DFT results

Formula  Symmetry  Functional  Result  measured
LiNbS$_3$  C2/m, monoclinic  LAK  CBM effective mass 0.56 m_0  -
potassium niobate  Pm$\bar{3}$m, cubic  PBEsol  K$_0$ 191 GPa  KNbO3 (orthorhombic, Amm2): bulk modulus = 143 GPa (300 K, isothermal, Murnaghan fit to 12 GPa, high-pressure X-ray diffraction)
AuSe  P63mc  LDA  electronic density of states near the Fermi level (within about 0.2 eV) 0.709 states/eV per atom  -
BiTaTe$_4$  P2/m, monoclinic  LDA  atomic volume 29.5 Å^3/atom  -